Calculated properties

[r²SCAN+rVV10] clean W(110), surface W atom (bonded to H and 10 W, and to O of the adsorbate; 0.1 Å above the adsorbate-free surface's top heavy atom) beside the adsorbed product of the step OH* → O* + H* (earlier: OH is adsorbed alone), coverage = 0.88/nm2 (remark: the product may have lower forms): bond length W-H = 1.92 Å, shortest bond length W-W = 2.72 Å, longest bond length W-W = 3.15 Å, bond length W-O (to the adsorbate) = 2.09 Å